Task: estimate the r2SCAN+rVV10 result for sphene (CaTiSiO5) [C2/c].
Answer: bulk modulus B 140 GPa
As measured, CaTiSiO5 (C2/c) has a bulk modulus of 131.4 GPa (titanite structure, A2/a, isothermal, high-pressure phase, fit to data above 3.6 GPa, K' fixed at 4, high-pressure X-ray diffraction).

Task: estimate the r2SCAN result for Re3H [R-3c].
Answer: bulk modulus B 386 GPa

Task: estimate the r2SCAN+rVV10 result for Pd5P8S2 [P21/c].
Answer: bulk modulus B 94 GPa

Task: estimate the r2SCAN+U+rVV10 result for LiCu2O3 [Immm].
Answer: bulk modulus B 159 GPa